Calculated properties

## Co₂Nb in P6₃/mmc
PBEsol+DMFT results
max. long-lived d moment (PM state): 0.318 μ_B
largest equal-time local magnetic moment of any d shell: 1.754 μ_B
ratio of the quasiparticle effective mass to the band mass: 1.415

## As₂Mn₃O₂Sr₂(1 0 0) slab in I4/mmm, 5.8 Å thick film
PBEsol+DMFT results
max. long-lived d moment (PM state): 4.635 μ_B
largest equal-time local magnetic moment of any d shell: 4.672 μ_B